Simulation summary

| Compound | Space group | Method | Result |
|---|---|---|---|
| Mg2Zr3Cu | P4/mmm | PBEsol | density of states within about 0.2 eV of the Fermi level 1.055 states/eV per atom; Drude plasma energy (mean over directions) 4.392 eV; Drude plasma energy (in the basal plane) 5.113 eV; Drude plasma energy (along c) 2.362 eV; resistivity times mean free path, ρλ (mean over directions) 10.18 10⁻¹⁶ Ω m²; resistivity times mean free path, ρλ (in the basal plane) 7.579 10⁻¹⁶ Ω m² |
| CoNiCu₄ | P4/mmm, no. 123 | r2SCAN | density of states within about 0.2 eV of the Fermi level 0.557 states/eV per atom; spin polarisation near the Fermi level -19.98 %; largest spin moment on one atom 1.919 μB |